DFT results

- regular Hf-O bond in the near-interface region of HfO2 on the (001) surface of Si, 1.7 Å into the amorphous HfO2 from interface 1, the upper (001) face of Si against HfO2, total charge 0, reaction: among the atoms of Hf-O + HF, a step that breaks Si-O, O-Hf, O-H and Hf-F and forms Si-F, O-H and O-Hf: RPBE (remark: one path at one site in one model; a more direct path may be much lower; an end point may not be fully relaxed; not checked against measurements) apparent activation energy relative to the separated neutral site and gas-phase HF 2.16 eV
- diamond-cubic Ge (space group Fd-3m), interstitial vanadium (V, which isn't a vacancy), at the measured lattice, charge +1, spin 2, about Td symmetry, nucleus: Ge with 4 Ge at 2.45 Å, 6.33 Å from the atom with the most spin, mean of 24 alike: HSE06 (remark: a mean over unlike nuclei or directions; the isotropic part lacks core polarization) germanium-73 hyperfine tensor eigenvalue closest to zero -0.39 MHz, intermediate-magnitude principal value of the ⁷³Ge hyperfine tensor -0.40 MHz, largest-magnitude principal value of the ⁷³Ge hyperfine tensor -0.50 MHz
- ligand-exchange reaction Ni(CH2CHCH2)2(g) + SiH3N(CH3)2(g) → Ni(CH2CHCH2)(N(CH3)2)(g) + SiH3CH2CHCH2(g): transition-state theory with Eckart tunneling on PBE0-D3(BJ)//ωB97X-D3(BJ) (ωB97X-V for some structures) (remark: not checked against measurements; another path may be far faster) log₁₀ of the rate coefficient in cm³ molecule⁻¹ s⁻¹ at 100 °C in the high-pressure limit -33.6, log₁₀ of the rate coefficient in cm³ molecule⁻¹ s⁻¹ at 200 °C in the high-pressure limit -29.9, log₁₀ of the rate coefficient in cm³ molecule⁻¹ s⁻¹ at 300 °C in the high-pressure limit -27.5, log₁₀ of the rate coefficient in cm³ molecule⁻¹ s⁻¹ at 400 °C in the high-pressure limit -25.8
- surface step CHCHCHCHCHO* + O* → CHCHCHCHCO* + OH* on the (111) face of platinum: optB88-vdW//rev-vdW-DF2 (remark: not checked against measurements) energy of reaction with all species adsorbed separately -0.42 eV
- the reaction Rh(cod)(Cp)* + O* → Rh(cyclo[CCH2CH2CHCHCH2CH2CH])(Cp)* + OH* on Rh(211) precovered with 7.9 O per nm², 1.78 nm² cell, cod: 1,5-cyclooctadiene: RPBE//rev-vdW-DF2 (remark: the surface itself rearranges; the layer rearranges into a higher form than its reference, and a lower one may exist; an adsorbate's ring lies on the surface, and has nearly left its metal; the barrier may be too high, as the path starts above the reactants' lowest state) ΔE‡ from the separately adsorbed reactants 0.98 eV
- 1.3×10²¹ cm⁻³ Be-doped SiC (polytype 4H, P63mc, Si-site dopant fraction 2.78%), dopants: neutral and periodic, site: hexagonal, neighbors: 4 C, lattice: undoped r2SCAN, site symmetry: 3m, SOC: off: HSE06 on r2SCAN geometries (remark: not checked against measurements) calculated energy gap of the pure host crystal 3.137 eV
- hydroxylated anatase TiO2(001), with 4.7 terminal OH per nm², reaction O-Ti(OMe)3* + H2O → O-Ti(OH)(OMe)2* + MeOH (co-reactant's ligand exchange; following O-H* + Ti(OMe)4 → O-Ti(OMe)3* + MeOH; the grafted Ti is bonded to one O and one OH of the surface), 1.28 nm² cell: r2SCAN+rVV10 (remark: the saddle covers only a later part of the step) TS bond length of the longer of the two Ti–O bonds that are cleaved 3.73 Å, lower bound on the TS imaginary frequency 246 cm^-1
- gas-phase conversion of Hf(OH)2Cl2 to Hf(OH)3Cl via protonolysis by H2O with release of HCl: ωB97M-V//ωB97X-D3(BJ) (remark: this method missed its lab check on transition metals' reaction enthalpies) heat of reaction ΔH at 298 K 27.8 kJ/mol, free enthalpy of reaction ΔrG at 100 °C and 1 bar 25.8 kJ/mol, free enthalpy of reaction ΔrG at 200 °C and 1 bar 25.0 kJ/mol, free enthalpy of reaction ΔrG at 300 °C and 1 bar 24.0 kJ/mol, free enthalpy of reaction ΔrG at 400 °C and 1 bar 22.8 kJ/mol
- Ga7AlAs8 (space group F-43m), Pt on Ga's site, an ordered alloy, on the 4a site with 4 As neighbours at a mean 2.46 Å: r2SCAN with HSE06 band edges (remark: spin-orbit coupling matters here, and is left out; less sure for a partly filled d or f shell; a charge may not be stable) E(−/2−) - E_VBM 1.27 eV, E_CBM - E(−/2−) 0.22 eV
- splitting of adsorbed SiH2Cl2 into adsorbed SiH2Cl and one chlorine adatom on Si-terminated NbSi2(10-12) with silicon predeposited at an areal density of 13.7 atoms/nm², 1.53 nm² surface supercell: harmonic transition-state theory on RPBE//rev-vdW-DF2 (remark: the surface itself rearranges; the layer has a lower arrangement that the search missed) 300 °C reverse rate constant per site at unit coverages, log10(k/s⁻¹) -4.6
- cubic GaP, Ga vacancy next to an O dopant on a P site, charge 0, C3v symmetry, local vibrational mode: the highest of 2, 2-fold degenerate: HSE06 at r2SCAN's lattice harmonic vibrational frequency (64-site supercell, single k-point) 443 cm^-1
- LiNbO3-type LiTaO3, vanadium dopant on a Li site: HSE06 (remark: this charge state isn't settled) nearest-neighbour V–O distance, charge state +4 1.75 Å, displacement of V from the lattice site in charge state +4 0.15 Å, nearest-neighbour V–O distance, charge state +3 1.78 Å, displacement of V from the lattice site in charge state +3 0.21 Å, nearest-neighbour V–O distance, charge state +2 1.96 Å, displacement of V from the lattice site in charge state +2 0.17 Å
- Re (space group P6_3/mmc, #194), unsupported (10-10) film with a thickness of 1.91 nm, made, 16-atomic-layer slab, Re-terminated on both sides with an unrelaxed first interlayer spacing of 0.80 Å: RPBE on rescaled r2SCAN geometries (remark: this method missed its lab check on elements' work functions) WF 4.56 eV
- amorphous In-Ga-Zn oxide (In:Ga:Zn = 5:1:6), Zn atom (bonded to 4 O at 1.90 to 2.12 Å), defect-free, quenched sample 6: HSE06 on r2SCAN geometries (remark: such values missed their lab check; a learned potential made the glass) ⁶⁷Zn quadrupolar coupling constant C_Q 29.0 MHz
- amorphous In-Zn oxide (In:Zn = 2:1), In atom (bonded to 6 O at 2.15 to 2.22 Å), defect-free, quenched sample 4: r²SCAN (remark: such values missed their lab check, which had only other elements; a learned potential made the glass) ¹¹⁵In C_Q -113 MHz, electric-field-gradient (EFG) asymmetry η 0.24
- 2H-WS2 (space group P63/mmc), Au on W's site: HSE06 nearest-neighbour Au–S distance, charge state +1 2.34 Å, displacement of Au from the lattice site in charge state +1 0.55 Å
- hydroxylated monoclinic ZrO2(-111), with 4.5 bridging OH per nm², ordered monolayer of the aminosilane C14H16F17NSi (O-H* + R-SiMe2(NMe2) → O-SiMe2R* + HNMe2, R = 1H,1H,2H,2H-perfluorodecyl), 2.25 molecules per nm², 1 per cell: BEEF-vdW on rev-vdW-DF2 geometries (remark: this kind of calculation missed its lab check; such changes were mostly too negative) change in work function after coating, taken as the vacuum-level step with band bending neglected 0.37 eV
- C_P-doped InAlP2 (P-4m2) at 3.12% site fraction, 6.8×10²⁰ C/cm³, ordered alloy phase, periodic dopants in the neutral charge state, undoped r2SCAN lattice vectors, spin-orbit effects omitted: LAK on r2SCAN geometries (remark: not checked against measurements) Fermi level depth below the valence band maximum (undoped host, rigid-band approximation, same hole concentration) 0.201 eV, Fermi-level density of states N(EF) for the same number of holes in rigid host bands 7e+21 per eV per cm³
- In-Ga-O in the amorphous phase (In:Ga at. ratio 1:2), O atom (bonded to 1 In and 1 Ga; 2.88 Å from the defect) at interstitial H (charge -1; as H on metal; nearest metals Ga at 1.6 Å, In at 1.9 Å, Ga at 2.9 Å, Ga at 3.3 Å and In at 3.6 Å): LAK on r2SCAN geometries (remark: such values missed their lab check; a learned potential made the glass; usually not the lowest form at this charge) NQCC C_Q for ¹⁷O -5.37 MHz
- reaction Ru(Me-amd)2(CO)2* → Ru(Me-amd)2(CO)* + CO* on Ru(0001) precovered with 23.9 B per nm², 1.59 nm² cell, Me-amd: N,N'-dimethylacetamidinate: optB88-vdW//rev-vdW-DF2 (remark: the same calculation in rev-vdW-DF2 missed its lab check on clean surfaces' barriers; the barrier may be too high, as the path starts above the reactants' lowest state; the surface itself rearranges; the search may have missed a lower arrangement of the layer; the clean surface was searched harder than the layer; it binds differently on the clean surface) change in apparent activation energy relative to the clean surface, both measured from the gas phase 4.26 eV
- single Ge adatom on F-terminated Si(111) (one F per surface Si atom): r2SCAN+rVV10 (remark: this method missed its lab check on barriers; a lower site may have been missed; the adatom is metastable, as it's lower once it enters or rearranges the surface; an idealized termination) minimum activation energy for surface diffusion by hopping 0.176 eV
- Al0.67Sc0.33N:Y (16.7 cat%), layered hexagonal structure with the layers fixed flat, in-plane cell vectors of the wurtzite phase's (0001) plane scaled by +1% biaxial strain, one special quasi-random Al24Sc16Y8N48 cell: LDA (remark: not checked against measurements) energy referenced to the wurtzite film 85.9 meV per formula unit
- rock salt-type AlN:Be,Hf (12.5% Be, 12.5% Hf, relative to all cations), cell and ions relaxed to zero stress, single Al36Be6Hf6N48 SQS cell: HSE06 on r2SCAN+rVV10 geometries (remark: this method missed its lab check) calculated energy band gap (counting any defect levels) 3.37 eV
- wurtzite GaN (space group P6_3mc, #186), Zn dopant on a Ga site next to a Zn dopant on a Ga site, charge -1, spin 1/2, about Cs symmetry, nucleus: Zn with 4 N at 1.99 to 2.06 Å, part of the defect, 2.06 Å from the atom with the most spin, mean of 2 alike: r2SCAN on HSE06 geometries eQV_zz/h (⁶⁷Zn) 21.2 MHz, net unpaired spin inside the atomic Voronoi polyhedron 0.040 electrons